thermal ALD cycle Ir(acac)(CO)2 / purge / O3 / purge for Ir on Ir(211), doses: 10 Pa for 2 s then 100 Pa for 10 s, with 5 s purges, acac: acetylacetonate / a mean-field microkinetic model on optB88-vdW//rev-vdW-DF2 (worse than guessing on published processes) (remark: this model missed its lab check; every site acts as a step edge in the model; the precursor already loosens a ligand as it lands; the model has no sink for the precursor's carbon, so any that stays limits growth; unlimited, CVD-like growth from an endless supply of gas, with solid C favoured; the outcome rests on a by-product's vapour pressure, which is very unsure) / net Ir growth per cycle (400 °C) 33 atoms/nm²